Formula, Symmetry, System, Theory, net magnetic moment μ [Bohr magnetons per atom]
copper(II) hexafluorozirconate, "C2/m, monoclinic", "(001) slab, film 12.4 angstroms in thickness", r2SCAN meta-GGA, 0.12